Calculated properties

crystal; space group; theory; result
Hf3Cu2 intermetallic; I4/mmm; r²SCAN; "average Bader volume per Hf atom 19.2 Å3; average Bader volume per Cu atom 15.7 Å3"
yttrium zinc nitride Y4ZnN3; P63/mmc; r²SCAN; "average Bader volume per Y atom 14.5 Å3; average Bader volume per Zn atom 30.5 Å3; average Bader volume per N atom 16.3 Å3"
SrSc2Se4; Cmcm; r²SCAN+rVV10; "average Bader volume per Sr atom 18.7 Å3; average Bader volume per Sc atom 10.8 Å3; average Bader volume per Se atom 32.8 Å3"
cesium sodium platinum bromide CsNaPtBr6; P312; r²SCAN+rVV10; "average Bader volume per Cs atom 39.6 Å3; average Bader volume per Na atom 9.3 Å3; average Bader volume per Pt atom 16.1 Å3; average Bader volume per Br atom 38.7 Å3"
Y3Pd7Ag2 intermetallic; R-3m; r²SCAN; "average Bader volume per Y atom 16.1 Å3; average Bader volume per Pd atom 19.7 Å3; average Bader volume per Ag atom 18.7 Å3"
cesium strontium vanadium fluoride Cs3SrV2F9; P-3m1; r²SCAN+U; "average Bader volume per Cs atom 30.8 Å3; average Bader volume per Sr atom 16.1 Å3; average Bader volume per V atom 10.5 Å3; average Bader volume per F atom 14.5 Å3"
strontium magnesium tin germanide Sr2Mg4Sn3Ge; P-4m2; r²SCAN; "average Bader volume per Sr atom 22.1 Å3; average Bader volume per Mg atom 7.9 Å3; average Bader volume per Sn atom 52.0 Å3; average Bader volume per Ge atom 37.2 Å3"
Li2Pd5Sn intermetallic; I4/mmm; r²SCAN; "average Bader volume per Li atom 3.3 Å3; average Bader volume per Pd atom 19.5 Å3; average Bader volume per Sn atom 16.2 Å3"
barium rhodium iodide Ba5RhI5; C2/m; r²SCAN+rVV10; "average Bader volume per Ba atom 31.0 Å3; average Bader volume per Rh atom 47.7 Å3; average Bader volume per I atom 56.2 Å3"
GeSi3; P-4m2; r²SCAN; "average Bader volume per Ge atom 23.2 Å3; average Bader volume per Si atom 19.9 Å3"
CuNbP2O8; P21/m; r²SCAN; "average Bader volume per Cu atom 12.4 Å3; average Bader volume per Nb atom 9.8 Å3; average Bader volume per P atom 2.8 Å3; average Bader volume per O atom 15.2 Å3"
Co2CsAsBr8; R-3; r²SCAN+U+rVV10; "average Bader volume per Cs atom 38.6 Å3; average Bader volume per Co atom 14.0 Å3; average Bader volume per As atom 16.0 Å3; average Bader volume per Br atom 35.2 Å3"